{"compound": "Sc8Si", "space_group": "I4/mmm, no. 139", "method": "DFT-PBEsol", "remark": "without LO-TO splitting", "highest optical phonon frequency at Γ [1/cm]": 232}
{"compound": "BaCaScNbO6", "space_group": "R3, no. 146", "method": "DFT-r2SCAN", "mean atomic volume [Å3/atom]": 13.4}